Simulation summary

G0W0@ωB97X-D3(BJ)//ωB97X-D3(BJ) run on gaseous SiCpMe2, name: (cyclopentadienyl)dimethylsilicon (remark: not checked against measurements) finished: binding energy of occupied level 19 (counted from the highest, with levels of like energy grouped) = 22.1 eV, binding energy of occupied level 20 (counted from the highest, with levels of like energy grouped) = 22.4 eV, binding energy of occupied level 21 (counted from the highest, with levels of like energy grouped) = 22.8 eV, binding energy of occupied level 22 (counted from the highest, with levels of like energy grouped) = 26.4 eV